Computed values

r²SCAN gives LaIrGa5 [P4/mmm, tetragonal] a real part of the relative permittivity at 633 nm of -3.7 and an optical dielectric constant (imaginary part, 633 nm) of 19.
r²SCAN gives La3Ni2Sn7 [Cmmm, orthorhombic] an imaginary part of the dielectric constant due to interband transitions at 0.5 eV of 91, an imaginary part of the dielectric constant due to interband transitions at 0.75 eV of 56, an imaginary part of the dielectric constant due to interband transitions at 1 eV of 40, an imaginary part of the dielectric constant due to interband transitions at 1.25 eV of 34, an imaginary part of the dielectric constant due to interband transitions at 1.5 eV of 25 and an imaginary part of the dielectric constant due to interband transitions at 2 eV of 20.
r²SCAN predicts that bismuth tantalate [Pnc2, orthorhombic] has an electron mass parallel to the b-axis of 1.3 m0, an effective mass of electrons along the crystallographic a axis of 1.5 m0 and a c-axis electron effective mass of 5.7 m0.
r²SCAN gives V12MoSi3 [Pmmm] a rigidity modulus of 89.4 GPa, a modulus of elasticity of 234 GPa, a Poisson coefficient of 0.31, a density ρ of 6.29 g/cm3, a B of 206 GPa and a universal elastic anisotropy index of 0.02.
r²SCAN+rVV10 gives C16H14N4O3S [P-1] a 2p orbital population per C atom (occupied states) of 2.7, an occupied C 2p band centre relative to the VBM of -5.36 eV, a 1s orbital population per H atom (occupied states) of 0.7, an occupied H 1s band centre relative to the VBM of -6.27 eV, a 2p orbital population per O atom (occupied states) of 4.3 and an occupied O 2p band centre relative to the VBM of -4.43 eV.
r²SCAN gives Y2Ni2Ga [Cmmm, orthorhombic] a hyperbolic bandwidth of 0.00 eV and an average interband dielectric loss factor ε″ over the 800–2500 nm band of 33.
r²SCAN gives WAl5 [R-3c, rhombohedral] a DOS(EF) of 0.24 per eV per atom.
r²SCAN gives Ni2Pd13 [P-1, triclinic] a slope of ln(magnetic moment) vs. ln(volume) of 0.15 and a B of 180 GPa.
r²SCAN predicts that ScRh6Si4 [P-6m2, hexagonal] has an average Sc Bader charge of 1.71 e, an average Rh Bader charge of -0.80 e and an average Si Bader charge of 0.77 e.
r²SCAN predicts that Sr5Ru2N6 [C2/c, monoclinic] has a worst-axis ρ0λ of 93.3 ×10⁻¹⁶ Ω m².
HSE gives Li2NiTiO4 [P2/m, monoclinic] a maximum absolute site-projected moment within Ni spheres of 1.69 μB.
r²SCAN+rVV10 predicts that KSrP [Pnma, orthorhombic] has an average volume per atom of 33.5 Å^3/atom.
r²SCAN predicts that Ru4RhAl5 [P4/mmm, tetragonal] has a rigidity modulus of 118 GPa, a modulus of elasticity of 301 GPa, a Poisson coefficient of 0.27, a density ρ of 8.05 g/cm3, a B of 221 GPa and a universal elastic anisotropy index of 0.08.
r²SCAN gives V2W3 [P-1] a plasma frequency ωp of 5.68 eV, an rms electron group velocity at EF of 5.82 ×10⁵ m/s, a ρλ of 9.78 ×10⁻¹⁶ Ω m², a min. plasma freq. of 5.15 eV, a largest principal plasma frequency of 6.41 eV and a product of bulk resistivity and mean free path (ρ0λ) along the optimal axis of 8.10 ×10⁻¹⁶ Ω m².
r²SCAN gives Na5NpO6 [C2/m, monoclinic] an average Bader volume per Na atom of 8.1 Å^3, an average Bader volume per Np atom of 13.2 Å^3 and an average Bader volume per O atom of 16.7 Å^3.
HSE gives Ca2YSnN [P4/mmm, tetragonal] a computed bandgap energy of 0.00 eV.
r²SCAN predicts that Ca2Ag3In2 [C2/m] has a hyperbolic bandwidth of 0.00 eV and an average interband dielectric loss factor ε″ over the 800–2500 nm band of 45.
r²SCAN gives Pd5Pt4Au [P4/mmm, tetragonal] a plasma frequency ωp of 5.95 eV, an rms electron group velocity at EF of 3.95 ×10⁵ m/s, a ρλ of 7.03 ×10⁻¹⁶ Ω m², a min. plasma freq. of 5.03 eV, a largest principal plasma frequency of 6.36 eV and a product of bulk resistivity and mean free path (ρ0λ) along the optimal axis of 5.85 ×10⁻¹⁶ Ω m².
r²SCAN gives La2Ru3Ge [R-3m, rhombohedral] a Ru quadrupolar coupling magnitude of 90.5 MHz, a maximum ruthenium nuclear quadrupole resonance (NQR) frequency of 24.9 MHz, an electric field gradient Vzz at Ge of -6.85 ×10²¹ V/m², a (Vxx − Vyy)/Vzz at the Ge site of 0.00, a Ge quadrupolar coupling magnitude of 32.5 MHz and a maximum germanium nuclear quadrupole resonance (NQR) frequency of 5.41 MHz.
r²SCAN+rVV10 predicts that CaIn2SnBi2 [Pmc2_1, orthorhombic] has a DOS(EF) of 0.41 per eV per atom.
HSE gives SrCuV2O7 [Pnma, orthorhombic] a maximum absolute site-projected moment within Cu spheres of 0.76 μB.
GW (G0W0@r²SCAN) predicts that TiGeTe6 [C2/m] has a computed direct band gap of 0.82 eV, a quasi-particle pole strength at the valence band top of 0.74, a Z_CBM of 0.74, a computed E_gap with SO coupling of 0.59 eV and a computed Eg^dir (with SOC) of 0.71 eV.
r²SCAN+rVV10 predicts that La4RhPtBr2 [P2/m, monoclinic] has a worst-axis ρ0λ of 146 ×10⁻¹⁶ Ω m².
r²SCAN with spin–orbit coupling predicts that K2BaCeS4 [Imma] has a spin splitting ΔEVB of 0.00 meV, a spin-splitting coefficient αVB of 0.00 eV Å, a magnitude of the conduction-band spin splitting of 0.00 meV and a conduction-band spin-splitting coefficient α of 0.00 eV Å.
r²SCAN predicts that Ce2MgCu2 [P4/mbm, tetragonal] has a worst-axis ρ0λ of 25.7 ×10⁻¹⁶ Ω m².
r²SCAN+U+rVV10 predicts that KTl2CrBr6 [R-3, rhombohedral] has a saturation magnetic polarisation Js of 0.11 T.
r²SCAN gives Ir3Zn [C2/m, monoclinic] a Fermi-level DOS projected onto Ir 5d orbitals (per eV per Ir atom) of 0.82 and a Fermi-level DOS projected onto Zn 3d orbitals (per eV per Zn atom) of 0.025.
r²SCAN predicts that Au2InSb [Pm, monoclinic] has an average Bader volume per Au atom of 23.4 Å^3, an average Bader volume per In atom of 19.0 Å^3 and an average Bader volume per Sb atom of 22.5 Å^3.
r²SCAN predicts that Ca2LaZn2Ga2 [R-3m, rhombohedral] has a rigidity modulus of 25.6 GPa, a modulus of elasticity of 60.0 GPa, a Poisson coefficient of 0.17, a density ρ of 4.44 g/cm3, a B of 21.5 GPa and a universal elastic anisotropy index of 3.8.
r²SCAN gives SrPdPt2 [R-3m, rhombohedral] a worst-axis ρ0λ of 58.7 ×10⁻¹⁶ Ω m².
HSE predicts that CuTa2S6 [C2/m, monoclinic] has a maximum absolute site-projected moment within Cu spheres of 0.35 μB.
r²SCAN gives the 193Ir Mössbauer parameters of TaMoIr2 [I4/mmm, tetragonal] an Ir isomer shift δ (vs. Ir metal) of 0.95 mm/s.